Calculated properties

With HSE06, we obtain for hafnium-site silicon (SiHf) in baddeleyite-type hafnia (charge +1, spin 1/2, about C1 symmetry, nucleus: Si with 5 O at 1.71 to 1.88 Å, part of the defect, 2.76 Å from the atom with the most spin) a net spin within the atom's Voronoi cell of -0.007 electrons, an atomic s spin population ρ_s (PAW sphere) of -0.002 electrons, an atomic p spin population ρ_p (PAW sphere) of -0.004 electrons and a d-orbital spin population in the atom's PAW sphere of -0.001 electrons.